{"formula": "La6PtS5", "sg": "C2/m", "xc": "r²SCAN+rVV10", "DOS at the Fermi level (SOC included) [per eV per atom]": 0.46, "atomisation energy per atom including spin-orbit effects [eV atom⁻¹]": 6.05}
{"formula": "Y5Au2Sb", "sg": "I4/mcm, No. 140", "xc": "r2SCAN", "DOS at the Fermi level (SOC included) [per eV per atom]": 0.83}